Calculated properties

r²SCAN predicts that Pt$_{3}$S$_{2}$SeOTe$_{2}$ (Cm, no. 8) (remark: doubtful: it relaxed to a cell whose proportions differ from the given one's by over 8%) has a Debye characteristic temperature from elastic data of 186.5 K.
HISS gives In$_{2}$Ga$_{3}$P$_{3}$Te$_{3}$ (Pmm2, no. 25) a volume per atom of 26.4 Å3/atom.